Simulation summary

| compound | symmetry | theory | result |
|---|---|---|---|
| tetragonal In2Ni2RhSc5 | P4/mbm | r2SCAN | mean Bader effective charge Q_B of Sc 1.44 e; mean Bader effective charge Q_B of Ni -1.63 e; mean Bader effective charge Q_B of Rh -2.23 e; mean Bader effective charge Q_B of In -0.86 e |
| orthorhombic Cl5Na2Sc | Cmcm | r²SCAN+rVV10 | mean Bader effective charge Q_B of Na 0.89 e; mean Bader effective charge Q_B of Sc 2.03 e; mean Bader effective charge Q_B of Cl -0.76 e |
| monoclinic Ge4Ta3Y2 | P2_1/c | r2SCAN | mean Bader effective charge Q_B of Y 1.56 e; mean Bader effective charge Q_B of Ta 0.76 e; mean Bader effective charge Q_B of Ge -1.35 e |
| monoclinic NiSnY2 | P2_1/m | r2SCAN | mean Bader effective charge Q_B of Y 1.58 e; mean Bader effective charge Q_B of Ni -1.52 e; mean Bader effective charge Q_B of Sn -1.64 e |
| tetragonal InY2Zr | P4/mmm | r2SCAN | mean Bader effective charge Q_B of Y 1.11 e; mean Bader effective charge Q_B of Zr -0.26 e; mean Bader effective charge Q_B of In -1.96 e |
| orthorhombic BiCa4S2 | Cmcm | r²SCAN+rVV10 | mean Bader effective charge Q_B of Ca 1.39 e; mean Bader effective charge Q_B of Bi -2.04 e; mean Bader effective charge Q_B of S -1.59 e |
| hexagonal CFLaO3 | P-62m | r2SCAN | mean Bader effective charge Q_B of La 2.36 e; mean Bader effective charge Q_B of C 2.38 e; mean Bader effective charge Q_B of O -1.32 e; mean Bader effective charge Q_B of F -0.79 e |
| tetragonal Ir6MnMo | P4/mmm | r2SCAN | mean Bader effective charge Q_B of Mo 1.26 e; mean Bader effective charge Q_B of Mn 1.04 e; mean Bader effective charge Q_B of Ir -0.38 e |
| α-rhombohedral B | - | r2SCAN | mean Bader effective charge Q_B of B 0.00 e |
| orthorhombic Ba2MnP2 | Ibam | r²SCAN+rVV10 | mean Bader effective charge Q_B of Ba 1.30 e; mean Bader effective charge Q_B of Mn 0.81 e; mean Bader effective charge Q_B of P -1.70 e |
| monoclinic Pa5Zr | C2/m | r2SCAN | mean Bader effective charge Q_B of Pa -0.10 e; mean Bader effective charge Q_B of Zr 0.49 e |
| tetragonal CdCu2O4 | I4_1/a | r2SCAN | mean Bader effective charge Q_B of Cu 1.26 e; mean Bader effective charge Q_B of Cd 1.40 e; mean Bader effective charge Q_B of O -0.98 e |